Computed values

ScMg2N in R-3m, #166 (cell parameters taken from Mg2InN) was studied in r2SCAN, where its G_Hill equals 28.92 GPa, its aggregate Young's modulus Y (VRH) equals 76.71 GPa, its elastic modulus C11 equals 165.4 GPa, its elastic modulus C12 equals 46.23 GPa, its elastic modulus C13 equals 33.36 GPa and its elastic modulus C33 equals 117.5 GPa. Within PET-OMat-S (machine-learned potential), Li3Mn2Au4 in C2/m, #12 is found to have a lowest optical-branch frequency at the BZ center (negative for an imaginary mode) of 53.90 cm⁻¹. CrBiI6 in C2, #5 was studied in MGGAC, where its total magnetic moment per atom equals 0.38 μ_B/atom. Ga3Al3N4P2 in P3m1 (-1.5% uniaxial strain along [11-20]) was studied in PET-OMat-S (machine-learned potential), where its atomic volume equals 13.7 A^3/atom.